Calculated properties

Calculations on Sr on Al's site in wurtzite AlN (space group P63mc) (charge +2, spin 3/2, about Cs symmetry, nucleus: N with 4 Al at 1.87 to 1.89 Å, 2.78 Å from the atom with the most spin) with r2SCAN on HSE06 geometries (remark: the ground state is unsure; in a test radical the isotropic part was over 25% off the all-electron value) yield a ¹⁴N isotropic hyperfine coupling constant of 1.88 MHz and an axial part b of the ¹⁴N hyperfine interaction (A∥ = a_iso + 2b) of 1.51 MHz.